Calculated properties

We ran DFT-r2SCAN on orthorhombic scandium gallium aluminum nitride ScGaAl2N4 (Cmmm) and found that its me* is 0.56 m_e.

We ran HSEsol on rhombohedral Y2TeH4 (R-3m) (remark: doubtful) and found that its me* is 0.97 m_e.